Mg2LaZn2Sn2(11-20) slab (#166), 11.7 Å film; r²SCAN; ⟨dNN⟩ 2.836 Å; height difference between the highest and lowest nuclei in the film 9.928 Å; shortest interatomic distance 2.642 Å
RbLiAg2Br4 (#23); DFT-LDA; computed largest energy gap near the Fermi level 1.402 eV; computed highest occupied to lowest unoccupied eigenvalue gap 1.402 eV
Al8P6AsSb (#38), point defect H(i)⁰, 32-atom cell, from the pure elements; GGA-PBEsol; formation energy E_f 1.72 eV
ilmenite-type ZnSiO3 (R-3), Ta substituting for Zn, 1 in 8; GGA-PBEsol; substitution energy E_sub 2.62 eV
Pt2CuAl3 (#115), point defect Pb(Al) (next to 4 Pt), 1 in 12; GGA-PBEsol; DOS near EF (about ±0.4 eV) 0.396 states/eV per atom
Sb2AsS2 (#12), point defect Bi(As), 1 in 6; r2SCAN+D3(BJ); unit-cell edge length a 11.01 Å; unit-cell edge length b 3.973 Å; unit-cell parameter c 12.66 Å; average distance from the dopant site to its 3 nearest neighbors 2.858 Å; relative variation of the volume per atom 2.528 %
Ba2Ti13O22 (#64); GGA-PBEsol; formation energy per atom -3.09 eV per atom
Sc2Ti2Sn2O (#139); HISS; computed VBM–CBM gap 0.00 eV
MgTi2Mo, slab model of the (110) surface, about 9 Å thick (on the ordered crystal's own axes), with Cd for the outermost Mg; GGA-PBEsol; DOS near EF (about ±0.2 eV) 1.226 states/eV per atom
PdAg8(100) slab (#139), 8.6 Å film; r2SCAN+SOC; electron work function 4.12 eV
Ti2Pt9Ge (#123), point defect Au(Pt) (site 1 of 4), 1 in 18; HSE; substitution energy E_sub 1.06 eV
MgAu8Al2 (#2), point defect Hg(Al), 1 in 6; TM; DOS near EF (about ±0.4 eV) 0.256 states/eV per atom
Y4PtCu3 (#25); HSE; DOS near EF (about ±0.4 eV) 0.599 states/eV per atom
L10 CoNi (P4/mmm), (110) surface, 8.6 Å film; WC; net magnetic moment μ 1.22 μB/atom
BaPtAuBi2 (#11); GGA-PBEsol; DOS near EF (about ±0.2 eV) 0.372 states/eV per atom; G_Hill 22.17 GPa; Young's modulus E in the Hill approximation 60.38 GPa; Hill-averaged Poisson ratio 0.362; polycrystalline longitudinal elastic wave velocity vl 2.949 km s⁻¹; S-wave velocity of the polycrystalline material 1.372 km s⁻¹
CrVP2O8F2 (P-1), neutral Cr-on-P antisite, 28-atom cell; HSE; computed largest energy gap near the Fermi level 2.035 eV; computed highest occupied to lowest unoccupied eigenvalue gap 2.035 eV; net spin magnetisation per cell 7 μB; maximum atom-resolved spin moment 2.552 μB